Computed values

## Ti₆IrCu (Pm3̄)
GGA-PBEsol results
density of states within about 0.4 eV of the Fermi energy: 1.301 states/eV per atom

## Cu3AsSSe3 (Cm), Bi substituting for As, 1 in 4
PET-OMAD-S (machine-learned potential) results
substitution energy E_sub: -0.07 eV

## SrCu2O3 (Cmmm), K substituting for Sr, 1 in 9
r²SCAN results
a: 3.911 angstrom
length of lattice vector b: 11.47 angstrom
unit-cell parameter c: 3.550 angstrom
average distance from the impurity site to the 8 nearest atoms: 2.763 angstrom
relative change in volume per atom: 0.621 %

## PuFe₃B₂ (P6/mmm)
SCAN+rVV10 results
remark: doubtful
density of states within about 0.4 eV of the Fermi energy: 1.193 states/eV per atom
electron spin polarization in an energy window around EF: 72.32 %
highest spin moment of any atom: 5.085 μ_B

## BiFeAl₂O₆ (R3), neutral O vacancy (VO) (4-fold site), supercell of 40 atoms
DD-RSH-CAM results
remark: not the ground state; doubtful
calculated largest spacing between adjacent energy levels near the Fermi level: 1.963 eV

## In₂AlAsSb₂ (F222)
GGA-PBEsol results
density of states within about 0.4 eV of the Fermi energy: 0.407 states/eV per atom

## RbKCuAs (P2₁/m), Ca on the Rb site (CaRb), 1 out of 8
vdW-DF2 results
remark: doubtful: it includes the strain energy of another functional's geometry
substitution energy E_sub: 0.81 eV

## SrAsO₃ (C2/m)
HSE06 results
remark: doubtful
electron effective mass m*: 0.27 m_0

## LiLa₂FeO₆ (R3̄), Be on the Fe site (BeFe), 1 out of 4
r²SCAN+rVV10 results
remark: not the ground state; doubtful: the cell isn't fully relaxed
total spin moment ms of the cell: 12 μ_B
highest spin moment of any atom: 2.446 μ_B

## HfZr2SnO8 (P-42m)
GGA-PBEsol results
enthalpy of formation: -3.07 eV/atom

## ScIn₂CrO₆ (R3), Sn on the Cr site (SnCr), 1 out of 4
PBEsol+DMFT results
long-time d-shell moment in the paramagnet (maximum over sites): 2.932 μ_B
highest instantaneous on-site magnetic moment of the d electrons: 3.050 μ_B

## FeCo₂Pt₅Ni₂ (P4/mmm)
GGA-PBEsol results
total magnetic moment per atom: 0.97 μB/atom

## fluorite CaF₂, (311) slab, 6.5 Å thick
r²SCAN results
conduction band minimum below the vacuum level: 1.44 eV

## Co4Ni (Immm)
SevenNet-0 (machine-learned potential) results
lowest optical phonon frequency at Γ (imaginary shown as negative): 104.1 cm⁻¹

## CuIn₅S₄Se₄ (P4̄2m)
LDA results
calculated largest spacing between adjacent energy levels near the Fermi level: 0.354 eV
calculated energy separation between the highest filled and lowest empty states: 0.354 eV
lab value: CuIn5S4Se4 (phase not stated): band gap 1.3 eV (film, spray-pyrolysed)

## LaNiAuSn₂ (Cmme)
HSE12 results
density of states within about 0.4 eV of the Fermi energy: 0.286 states/eV per atom